hexagonal ruthenium (Ru) (P63/mmc), (0001) cleavage through a layer of substitutional Li on Ru sites, lithium sheet concentration 3.95/nm², equivalent to 1 in every 4 primitive planar cells, neutral supercell, split at an interlayer distance of 2.13 Å / DFT-r2SCAN (remark: not checked against measurements) / change in rigid work of separation per Li atom relative to the pure crystal -1.16 eV / ideal cleavage strength (rigid separation) 34.0 GPa / relative change in peak traction with respect to the pure crystal -14.1 %